Calculated properties

compound & symmetry & theory & magnetization M [μB per atom] \\
\hline
Ba4Zn3Ga & Pmm2 & r2SCAN+rVV10 & 0.00 \\